Calculated properties

Q: What does rVV10 give for C5FeS5 (C2/c, monoclinic)?
A: The orientationally averaged effective hole mass (harmonic average) is 1.852 m0.

Q: What does LAK give for ordered Sn0.25Ge0.25Si0.5O2 (Pm, monoclinic) (cell parameters taken from TiGeSi2O8)?
A: The orientationally averaged effective hole mass (harmonic average) is 1.370 m0.

Task: estimate the DFT-PBEsol result for Hf2ZrSiO8 (P-42m, tetragonal) (cell parameters taken from Hf2ZrTiO8) (remark: doubtful).
Answer: orientationally averaged effective hole mass (harmonic average) 2.805 m0

Task: estimate the MVS result for ordered Hf0.8Zr0.2S1.2Se0.8 (P3m1, trigonal) (at a pressure of 0.5 GPa).
Answer: orientationally averaged effective hole mass (harmonic average) 0.366 m0

Q: What does DFT-PBEsol give for ordered YGa0.5Al0.5N2 (C2/m, monoclinic) (uniaxial strain ∥ [010]: -1%)?
A: The orientationally averaged effective hole mass (harmonic average) is 0.521 m0, the elastic strain energy is 0.624 meV atom⁻¹ and the uniaxial stress (tension positive) is -1.729 GPa.

Q: What does DFT (LDA) give for AgSeO3 (P21/m, monoclinic) (remark: doubtful)?
A: The orientationally averaged effective hole mass (harmonic average) is 2.476 m0.

Q: What does TASK give for Na2Pt3O4 (Immm)?
A: The orientationally averaged effective hole mass (harmonic average) is 0.478 m0.

Task: estimate the DFT-HSE06 result for NaAl2S3I (Cm, monoclinic) (cell parameters taken from AgAl2S3I) (remark: doubtful).
Answer: orientationally averaged effective hole mass (harmonic average) 0.745 m0